Simulation summary

## BeZn2SeTe2 (P3m1)
PBEsol results
E_form: -0.5 eV/atom

## ordered InCl₀.₆I₀.₄ (No. 12)
HSE06 results
E_form: -0.7 eV/atom

## Cu₂Ca₆N₄SO (No. 139)
r²SCAN results
E_form: -1.2 eV/atom

## Au₄Pd₂Ba (No. 139)
BEEF-vdW results
remark: doubtful: it includes the strain energy of another functional's geometry
E_form: -0.4 eV/atom

## ordered ZrSnS₃.₅Se₀.₅ (No. 6)
PET-MAD-S 1.6+D3(BJ) (machine-learned potential) results
E_form: -1.2 eV/atom

## Ni₄CoSi₁₀ (No. 87)
PBEsol results
E_form: -0.5 eV/atom

## WNbS₂Te₂ (No. 8)
r²SCAN+D3(BJ) results
E_form: -0.7 eV/atom

## Zn₆AuAg₃Rh₂ (No. 107)
r²SCAN results
E_form: -0.2 eV/atom

## Al₃Ru₆TaTi₂ (No. 164)
vdW-DF2 results
remark: doubtful: it includes the strain energy of another functional's geometry
E_form: -0.7 eV/atom

## Li2SnF6 (P321)
PBEsol+D3 results
remark: doubtful: it includes the strain energy of another functional's geometry
E_form: -2.8 eV/atom

## InGa₂B₃AsSb₅ (No. 25)
PET-OMAD-S (machine-learned potential) results
E_form: 0.3 eV/atom

## Bi₄Pd₈Ag₃Y (No. 139)
PBEsol results
E_form: -0.3 eV/atom

## AlCu₂Co (No. 12)
PET-OMat-S (machine-learned potential) results
E_form: -0.1 eV/atom

## Au₃Pt (No. 187)
SCAN+rVV10 results
remark: doubtful: it includes the strain energy of another functional's geometry
E_form: 0.1 eV/atom

## Rb2LiRhH6 (P-3m1)
PET-OMat-S (machine-learned potential) results
E_form: -0.4 eV/atom

## Ca6Zn5Sn (Immm)
PBEsol results
E_form: -0.3 eV/atom